Simulation summary

A (332) slab of Hf₂Al (I4/mcm) was studied in r2SCAN meta-GGA, where its E_surf equals 2.02 J/m2.

Within r2SCAN+rVV10, the (114) surface of Ba8Sb4H2O (I4/mmm) is found to have an E_surf of 0.61 J/m2.

Within r2SCAN meta-GGA, a (111) slab of Ga₁₅RuSi₁₆O₄₈ (Cm) is found to have an E_surf of 1.20 J/m2.

Within r2SCAN meta-GGA, a (130) slab of AgZnInTe₃ (C222₁) is found to have an E_surf of 0.29 J/m2.